## C3 Mo5 N4 Ta2 (space group P-6m2)
LDA results
mean density of states in a window of roughly ±0.4 eV centred on EF: 0.422 states/eV per atom